Formula	Functional	Segregation energy per point defect [eV]	Grain boundary energy [J/m^2]	Excess volume per unit area [angstrom]
Cu Σ5(210) GB with S substituting for Cu at the expanded site	PET-MAD (a learned potential, grain ang: 18, relaxed ang: 13)	-1.02	-0.161	1.26